Simulation summary

Crystal	Space group	System	Method	Remark	log₁₀ ceq (dissolved O atoms per host atom, T = 100 °C)	log₁₀ ceq (dissolved O atoms per host atom, T = 400 °C)	log₁₀ ceq (dissolved O atoms per host atom, T = 800 °C)
W2C	P-31m	interstitial O, under 1 bar each of H2O and H2, if no compound forms	PBEsol on rescaled r2SCAN geometries	not checked against measurements	-31.6	-18.6	-12.4